First-principles data

Within vdW-DF2, the WGeSi (100) surface in Cmmm, No. 65 (9.3 Å thick film) is found to have a work function of 4.4 eV.
Within r2SCAN, the ordered Hf<sub>0.5</sub>Ti<sub>0.5</sub>Si<sub>2</sub> (110) surface in F222, No. 22 (4.2 Å thick film) is found to have a work function of 3.6 eV.
the hcp scandium (10-10) surface in P6<sub>3</sub>/mmc, No. 194 (11.5 Å thick film) was studied in r2SCAN+rVV10, where its work function equals 3.7 eV. Measurements on Sc (hcp, P63/mmc) find a work function of 3.5 eV.
The (001) surface of MnP in Pnma (5.8 Å film) was studied in PBEsol, where its work function equals 5.0 eV.
Within LDA, Ge substituting for Ga in a sheet of InGaTe2 (11.1% Ge) (remark: doubtful) is found to have a work function of 4.7 eV.
the ordered Hf<sub>0.75</sub>Zr<sub>0.25</sub> (11-20) surface in P-6m2, No. 187 (9.6 Å thick film) was studied in PBE, where its work function equals 3.2 eV.
the L10 PtNi (110) surface in P4/mmm, No. 123 (9.5 Å thick film) was studied in PBEsol, where its work function equals 5.4 eV.
Within PBEsol, the (11-20) surface of TaNbC in P3m1 (7.8 Å film) is found to have a work function of 3.6 eV.
the half-Heusler NiLuSb (110) surface in F-43m, No. 216 (6.6 Å thick film) was studied in PBEsol, where its work function equals 4.1 eV.
Within PBEsol, a thin (110)-oriented layer of FeV (t ≈ 10 Å, outermost V atoms replaced with Co) (remark: doubtful) is found to have a work function of 4.8 eV.
Within PBEsol, the MoW<sub>2</sub> (110) surface in Cmme, No. 67 (5.1 Å thick film) is found to have a work function of 4.4 eV.
the monoclinic cobalt monogermanide (100) surface (17.1 Å thick film) was studied in MS2, where its work function equals 4.6 eV.
Within LDA, the (010) surface of MnNiP in Pnma (6.9 Å film) is found to have a work function of 4.6 eV.
Within r2SCAN, the (111) surface of Cu (copper) in Fm-3m, No. 225 (12.6 Å thick film) is found to have a work function of 4.8 eV. Measurements on it find a work function of 4.94 eV (fcc, single crystal, (111) face, photoemission).
Within LDA, the (10-10) surface of Hf<sub>2</sub>S (dihafnium sulfide) in P6<sub>3</sub>/mmc, No. 194 (11.6 Å thick film) is found to have a work function of 4.1 eV.
Within LDA, an atomically thin sheet of NbHfSe<sub>4</sub> in P2/m, No. 10 (1-layer slab) is found to have a work function of 5.2 eV.
Within r2SCAN, a thin (001)-oriented layer of NbC (columbium carbide) (~9 Å thick) is found to have a work function of 3.5 eV.
Within PBE, the hexagonal close-packed elemental ruthenium (10-10) surface (7.1 Å thick film) is found to have a work function of 4.8 eV. When it is measured, the work function is 4.6 eV (single crystal, (10-10) face, recommended from several methods).
Within PBEsol, the NiFeMn<sub>2</sub> (110) surface in P4/mmm, No. 123 (4.0 Å thick film) is found to have a work function of 4.3 eV.
Within PBE, a (001) film of Co2GaAs (about 9 Å thick (on the ordered crystal's own axes), with Ni for the outermost Co) is found to have a work function of 4.6 eV.
The (11-20) surface of AuCuSn2 in P-3m1 (6.5 Å film) was studied in PBE, where its work function equals 4.3 eV.
Within PBE, the Ti<sub>4</sub>CN (100) surface in I-4m2, No. 119 (4.2 Å thick film) is found to have a work function of 3.0 eV.
Within LDA, the rock-salt scandium(III) nitride (110) surface (15.8 Å thick film) is found to have a work function of 3.6 eV.
An atomically thin sheet of vulcanite (cupric telluride) in Pmmn, No. 59 (number of layers: 3) was studied in revPBE+D3(BJ), where its work function equals 4.3 eV.